At the HSE06 level, γ-MnS (space group P63mc) shows a theoretical direct gap Eg^dir of 3.99 eV. According to r2SCAN, tetragonal Hf2Cu2Ga (space group P4/mbm) has a Hf 5d projected DOS at the Fermi level (states/eV per Hf atom) of 0.79, a Cu 3d projected DOS at the Fermi level (states/eV per Cu atom) of 0.14, a Ga 4s projected DOS at the Fermi level (states/eV per Ga atom) of 0.013 and a Ga 4p projected DOS at the Fermi level (states/eV per Ga atom) of 0.31. According to r²SCAN+rVV10, triclinic BaSbSe2F (space group P-1) has a shear modulus of elasticity of 14.8 GPa, a tensile modulus of 37.5 GPa, a Poisson's coefficient ν of 0.27, a ρ_calc of 5.35 g/cc, a bulk modulus of 25.6 GPa and a universal anisotropy of 1.0. According to r2SCAN, tetragonal Ra3Tc2O7 (space group I4/mmm) has an electron DOS effective mass of 1.5 m₀, an effective density of states at the conduction band edge at 300 K of 4.6e+19 per cm³, an energy difference from the first conduction band to the next with the same spin of 0.00 eV, an effective mass of a hole (m*h) of 4.7 m₀, a valence-band density-of-states effective mass of 5.7 m₀ and an effective density of states in the valence band at 300 K of 3.5e+20 per cm³. According to r²SCAN shifted to the HSE06 gap, CsAsOF4 (space group P21/c) has a n(589 nm) at 25° from the a axis of 1.50, a RI at 589 nm (along b) of 1.51 and an index of refraction at 589 nm for light polarized 19° from the c-axis of 1.52. According to r²SCAN+rVV10, triclinic C8H9N3O2 (space group P-1) has an effective hole mass along a direction 21 degrees from the crystallographic b axis of 6.1 m₀, a hole mass along an axis tilted 9° from [1−11] of 11 m₀ and a valence-band hole effective mass at an angle of 24° to the reciprocal axis a* of 21 m₀. At the r2SCAN level, tetragonal MgHf2Cu2 (space group P4/mbm) shows an average QTAIM atomic volume of Mg of 6.4 Å^3, an average QTAIM atomic volume of Hf of 17.8 Å^3 and an average QTAIM atomic volume of Cu of 22.8 Å^3. According to r2SCAN, tetragonal La3Sn4Bi (space group I4/mcm) has an average QTAIM atomic volume of La of 24.8 Å^3, an average QTAIM atomic volume of Sn of 32.7 Å^3 and an average QTAIM atomic volume of Bi of 38.8 Å^3.